Within r²SCAN+rVV10, a surface Ir atom (bonded to 9 Ir, and to Cl and Ti of the adsorbate; 0.1 Å above the adsorbate-free surface's top heavy atom) beside the adsorbed product of the step TiCl3* → TiCl2* + Cl* (earlier: TiCl4 dissociates at its bond to Cl) on clean Ir(111) surface (surface concentration Γ = 0.98 nm⁻²) (remark: the product may have lower forms) is found to have a minimum Ir–Ir bond length of 2.68 Å, a maximum bond distance r_max(Ir–Ir) of 2.78 Å, a d(Ir–Cl_ads) of 2.53 Å and a d(Ir–Ti_ads) of 2.94 Å.